Computed values

Methoxo(methyl)bis(methylcyclopentadienyl)hafnium adsorbed on a-SiO₂ (4.1 Si-CH₃/nm²) (1.45 nm² supercell) was studied in rev-vdW-DF2//r²SCAN+rVV10 (remark: not checked against measurements; one patch of a glass that a learned potential made; the slab may have a lower form), where its E_ads of the molecule (negative = bound) equals -0.67 eV.

Within LDA, an SnS-type monolayer of SnS (in a form with no polar shift, on the polar form's lattice) (remark: not checked against measurements) is found to have an energy measured from that of the polar phase of 0.85 meV per 4-atom cell.

Within optB88-vdW//rev-vdW-DF2, the reaction MoO2(acac)* → MoO(acac)* + O* on Mo(321) (acac: acetylacetonate) (remark: this method puts whole depositions too far uphill) is found to have a ΔE_rxn (species adsorbed separately) of -0.94 eV.

wurtzite AlN co-doped with Ca (8.33% of cation sites) and Si (8.33% of cation sites) ((0001) film, +3% epitaxial strain, one Al₄₀Ca₄Si₄N₄₈ SQS supercell) was studied in LDA (remark: not checked against measurements), where its longitudinal acoustic velocity along c (open circuit) equals 9.68 km s⁻¹.

Within B2GP-PLYP-D3(BJ)//ωB97X-D3(BJ), dissociative electron attachment to gas-phase VOCl₃ yielding O⁻ and VCl₃ (remark: not checked against measurements) is found to have a thermochemical reaction threshold ΔE(0 K) of 5.15 eV.

gallium-doped wurtzite Al₀.₆₇Sc₀.₃₃N (16.7% of cation sites) ((0001) film, εxx = εyy = -3%, single SQS cell (Al₂₄Sc₁₆Ga₈N₄₈), single ferroelectric domain) was studied in r2SCAN (remark: the same calculation in r2SCAN+rVV10 missed its lab check), where its clamped-film piezoelectric coefficient d33,f along the film normal equals 4.10 pm/V.

A titanium-for-scandium substitution in cubic scandium trialuminide (Pm3̄m, No. 221) was studied in PBEsol (remark: not checked against measurements), where its defect formation energy relative to the lowest-energy Ti site at the Al-rich limit where a native defect becomes spontaneous equals 0.00 eV, its defect formation energy relative to the lowest-energy Ti site at the Sc-rich limit where a native defect becomes spontaneous equals 0.45 eV and its formation energy above that of the most favorable Ti site, for chemical potentials at the middle of their allowed range equals 0.00 eV.

An F atom (bonded to Zr of the surface; F-surface Zr 2.20 Å) of reacted NF3 (split into NO (with O from the slab, with no bond to the surface) and 3 × F (on Zr)) on hydroxylated monoclinic ZrO2(-111), with 4.5 bridging OH per nm² (coverage 0.75 per nm²) was studied in r²SCAN on r²SCAN+rVV10 geometries (remark: other products may be lower; less sure, as electrons probably drifted into a level that the hole pulls down), where its Bader charge on F in the core-hole state, including the charge of the hole equals 0.00 e and its gain in QTAIM electron population of the adsorbate due to the core hole (exaggerates the charge transfer) equals 0.39.

orthorhombic YAlSi (Cmcm, No. 63) (at the r2SCAN equilibrium geometry, lattice constants ordered a < c < b) was studied in r²SCAN + Boltzmann transport with a constant mean free path (remark: this method missed its lab check; the mean Hall coefficient's sign depends on the scattering that is assumed; so anisotropic that a polycrystal's value can lie far from the mean), where its initial slope dρ_H/dB of the ordinary Hall resistivity for B ∥ a at 295 K (negative if electron-like) equals -0.733 ×10⁻¹⁰ m³/C, its weak-field ordinary Hall coefficient at 295 K with the magnetic field along the b axis equals -0.117 ×10⁻¹⁰ m³/C, its ordinary Hall coefficient R0 in the low-field limit (T = 295 K, H ∥ c, negative for electrons) equals 5.60 ×10⁻¹⁰ m³/C and its directional mean of the ordinary Hall coefficient for ωcτ ≪ 1 at 295 K (RH < 0 for electrons) equals 1.58 ×10⁻¹⁰ m³/C.

polar orthorhombic (Pca21) HfO2 with Si on 3.12% of the cation sites and uncompensated vacancies on 3.12% of the O sites (stress-free, one quasi-random Hf31SiO62 cell, lowest unconstrained path found for polarization reversal in 32 formula units) was studied in PBEsol (remark: not checked against measurements; the saddle is unconfirmed; a path that begins at a vacancy wasn't tried), where its ferroelectric switching barrier equals 48.8 meV per formula unit.

An O atom (neighbours Zn at 1.97 Å (which has 4 O), Zn at 2.03 Å (4 O), In at 2.19 Å (5 O), In at 2.39 Å (6 O); H at 2.18 Å; 2.18 Å from the defect) at interstitial H (charge 0; as H on metal; nearest metals Zn at 1.7 Å, Zn at 1.9 Å, In at 2.1 Å, In at 2.7 Å and Zn at 3.1 Å) in amorphous oxide of In and Zn in the atomic ratio 1:3 was studied in r2SCAN (remark: a learned potential made the glass; the structure isn't a minimum in HSE06; this form is never the stable one in HSE06), where its A_iso(¹⁷O) equals -40.1 MHz, its smallest-magnitude principal value of the ¹⁷O hyperfine tensor equals -17.2 MHz, its intermediate-magnitude principal component of the oxygen-17 hyperfine interaction equals -17.3 MHz and its ¹⁷O hyperfine coupling Azz (largest-magnitude principal value) equals -85.8 MHz.

A Si atom (bonded to 2 O at 1.62 to 1.64 Å and 2 Si at 2.34 to 2.37 Å; 0.2 Å into the amorphous SiO2 from the interface) in a stack of SiO₂/relaxed Si₀.₂₅Ge₀.₇₅(001) was studied in HSE06 ΔSCF (remark: atoms' shifts narrowly missed their lab check; one small model of the interface; the alloy is an ordered stand-in; the frozen core made Si's shifts 12% too large in test molecules; includes this model's interface dipole), where its Si 2p chemical shift from the average binding energy in the bulk-like region of the Si₀.₂₅Ge₀.₇₅ equals 1.50 eV.

H loss from SiH₄* to form SiH₃* and H* on the Si-terminated (111) facet of C54-type TiSi₂ already bearing 10.3 Cl adatoms per nm² (surface cell area 1.36 nm²) was studied in RPBE//rev-vdW-DF2 (remark: the surface itself rearranges; the layer rearranges into a lower form than its reference; the layer has a lower arrangement that the search missed; counts from the reactant's rearranged layer; the top may be too high, as its layer is in a higher form than the reactant's; may include a further rebuilding of the surface; the reactant is unbound in this method, so this means little), where its activation energy (Ea) relative to the adsorbed reactant state equals 1.94 eV.

an O vacancy holding one H in amorphous InGaZnO4 (cooled at 270 K/ps) was studied in DD-PBE0 (remark: a learned potential made the glass; not checked against measurements; in r2SCAN it would probably ionise first at some sites), where its std. dev. over sites of the lowest single-hop barrier, H from metal to hydroxyl, charge +1 equals 0.28 eV and its standard deviation over sites of the lowest single-hop migration barrier for H moving between metal atoms, charge state +1 equals 0.57 eV.

Within dielectric-dependent range-separated hybrid r²SCAN, V_Sn in free-standing monolayer 1T-SnSe₂ (remark: a charge is only barely stable) is found to have a most stable charge state for EF at midgap of 0.00 e, a highest thermodynamically stable charge state of 2 e and a q_min (stable charge states) of -2 e.

Within rev-vdW-DF2, the δ-Ni₂Si(100) slab in which one Si atom 3.5 Å below the Ni-terminated surface is replaced by Ta (axes chosen so that b < a < c) (remark: metastable, as a structure with a displaced host atom lies lower) is found to have a height h of Ta above the top atoms of the bare surface of -3.67 Å, a displacement Δr of Ta from its nominal lattice site of 0.17 Å, a distance from the tantalum atom to its nearest nickel neighbor of 2.44 Å, a Bader charge on Ta of 1.17 e and a maximal displacement magnitude among host atoms of 0.30 Å.

Within r²SCAN+rVV10//rev-vdW-DF2, Ir(EtCp)(cod) adsorbed on Ir(111) precovered with 1.2 (EtCp) per nm² (1.61 nm² cell, cod: 1,5-cyclooctadiene) (remark: the same calculation in rev-vdW-DF2 missed its lab check on clean surfaces; it binds differently on the clean surface) is found to have a change in E_ads with respect to the pristine surface (positive = less strongly bound) of 0.03 eV.

Within r²SCAN-D4//ωB97X-D3(BJ), cleavage of the IrO–H bond in gas-phase Ir(O)H (remark: not checked against measurements; a ground state's spin is unsure) is found to have a bond dissociation energy (BDE) at 0 K of 3.33 eV.

Within transition-state theory on r²SCAN+rVV10, the reaction C2H4(g) → C2H4* (addition to dangling bonds; one C atom bonds to the bare site) at a bare C atom on otherwise H-terminated diamond (111) surface (H adsorbed on a neighbouring C atom, 0.88 nm² slab cell) (remark: this method missed its lab check on barriers; a barrierless path may exist) is found to have a log10 r (r in s⁻¹ per free site), from the gas phase at 1 Torr and 700 °C of 1.7, a log10 r (r in s⁻¹ per free site), from the gas phase at 1 Torr and 900 °C of 1.9 and a log10 r (r in s⁻¹ per free site), from the gas phase at 1 Torr and 1100 °C of 2.1.

Within r²SCAN-D4/SMD//B3LYP-D4, the rupture of the Si–Cl bond in SiCl(OH)₂-Cl by hydrolysis in aqueous medium with HF as promoter (explicit solvation by 3 further H2O, 1 mol dm⁻³ etchant, by an associative mechanism) (remark: this method missed its lab check) is found to have a G_rel of the reactant complex (RC) at 25 °C, with the infinitely separated reactants set to zero of 8.0 kJ/mol, a ΔG of TS1 for Si-O bond formation at 25 °C with respect to the separate reactants of 46.5 kJ/mol, a Gibbs free energy of the intermediate (adduct) relative to the separated reactants at 25 °C of 23.8 kJ/mol, a Gibbs free energy of TS2 (Si–Cl bond cleavage with 3 H transfers) relative to the separated reactants at 25 °C of 29.3 kJ/mol and a G(product complex) − G(separated reactants) at 25 °C of -24.5 kJ/mol.

Within PBE0-D3(BJ), the gas-phase reaction SbH2(NEtMe) → SbH3 + MeN=CHMe (remark: not checked against measurements) is found to have a single-step barrier height in enthalpy at 298 K of 250.3 kJ/mol and a single-step entropy of activation, ΔS‡, at 298 K and 1 bar of 0 J/(mol K).

Within r²SCAN+rVV10, an isolated slab with 6 metal-atom layers built from bulk P42/nmc Hf₀.₅Zr₀.₅O₂ in the (101) orientation (Miller indices referred to a 3.6 × 3.6 × 5.2 Å cell, alternating Hf and Zr planes, 2 H₂O adsorbed per 45 Å² cell on each surface) (remark: not checked against measurements; sensitive to the arrangement of H) is found to have an average metal–oxygen bond distance for O bonded to 3 cations on the side with the lower vacuum level of 2.14 Å, a mean net Bader charge of O with 3 nearest-neighbor cations at the face with the lower E_vac of -1.32 e, an average metal–oxygen bond distance for O bonded to 4 cations on the side with the lower vacuum level of 2.25 Å, a mean net Bader charge of O with 4 nearest-neighbor cations at the face with the lower E_vac of -1.35 e, a mean bond length of OH with 1 nearest-neighbour cation at the face of lower vacuum energy of 2.00 Å and an average OH Bader charge on the termination with the lower vacuum level (species bound to 1 cation) of -0.65 e.

Within RPBE//rev-vdW-DF2, the reaction Mo(N(CH3)2)4* → Mo(N(CH3)2)3* + N(CH3)2* on Si-terminated tetragonal MoSi2(112) (remark: the path may rise further; the barrier may be too low, as DFT didn't follow the whole path; only an estimate, as no saddle converged) is found to have a transition-state energy relative to the gas-phase reactant of 0.95 eV.

Within LDA, wurtzite AlN doped with 25% Y on the cation sites, with the dopants aligned in continuous columns along the c axis (Al₃₆Y₁₂N₄₈ cell at its equilibrium lattice parameters) is found to have a longitudinal acoustic velocity along c (open circuit) of 8.75 km s⁻¹.